At the r2SCAN meta-GGA level, an B interstitial at the Σ9 (221)/[1-10] symmetric tilt GB in CsCl-type NiAl (most stable interstitial segregation site, A = 0.74 nm² per solute atom) (remark: not checked against measurements) shows a segregation energy, E_seg, with the solute at an interstitial site in bulk NiAl as reference (negative for attraction) of -1.97 eV.